Simulation summary

When the (112̄0) face of NaCrSe₂ (R3m) (5.6 Å film) is calculated with rMS-RPBEl, the net moment is 0.75 μB per atom.
When the (11-20) surface of InGa3N2As2 (P3m1) (5.4 Å film) is calculated with DFT-HSE06 (remark: doubtful: it includes the strain energy of another functional's geometry), the surface energy is 0.14 J/m².